{"compound": "AlY3N", "space_group": "Pm-3m", "method": "DFT-HSE06", "theoretical electronic band gap [eV]": 0.00}
{"compound": "InYLiCa", "space_group": "F-43m", "system": "on the lattice of CaLiScIn", "method": "DFT-HSE06", "theoretical electronic band gap [eV]": 0.00}